Computed values

Within TASK, orthorhombic AuSn (Pnma) is found to have a near-Fermi-level density of states (DOS, window half-width ≈ 0.4 eV) of 0.369 states/eV per atom.
A neutral O vacancy (next to 1 Mo and 1 V) in tetragonal VNbMo$_2$O$_{10}$ (P4mm) (28-atom cell) was studied in r2SCAN, where its near-Fermi-level density of states (DOS, window half-width ≈ 0.4 eV) equals 0.128 states/eV per atom, its spin polarization around the Fermi energy equals 39.10 %, its total magnetic moment per cell equals 3.996 μB and its largest on-site spin moment equals 1.421 μB.
P replacing As in tetragonal BaIr$_2$BAs (I4mm) (1 in 5) was studied in PBEsol, where its near-Fermi-level density of states (DOS, window half-width ≈ 0.4 eV) equals 0.314 states/eV per atom.
Within PBEsol, Sb replacing P in tetragonal MgPt$_5$P (P4/mmm) (1 in 4) is found to have a near-Fermi-level density of states (DOS, window half-width ≈ 0.4 eV) of 0.431 states/eV per atom.
A neutral C interstitial defect in orthorhombic Nb$_{12}$InSb$_3$ (Pmmm) (32-atom cell) was studied in MS0 (remark: doubtful: the average over energy may be far from the value at the Fermi level itself, and can even change the other way), where its near-Fermi-level density of states (DOS, window half-width ≈ 0.4 eV) equals 0.673 states/eV per atom.
Within HSE06, P replacing N (next to 3 Hf and 3 Sc) in rhombohedral Sc$_5$Hf$_3$N$_8$ (R$\bar{3}$m) (1 in 16) is found to have a near-Fermi-level density of states (DOS, window half-width ≈ 0.4 eV) of 0.165 states/eV per atom.
Within vdW-DF-cx, P replacing N (site 1 of 6) in rhombohedral Al$_3$B$_4$N$_6$As (R3m) (4.17% P) is found to have a near-Fermi-level density of states (DOS, window half-width ≈ 0.4 eV) of 0.048 states/eV per atom.
Hf substituting for Ti in Ti2AlC MAX phase (P63/mmc) (1 in 16) was studied in HSE06, where its near-Fermi-level density of states (DOS, window half-width ≈ 0.4 eV) equals 0.267 states/eV per atom.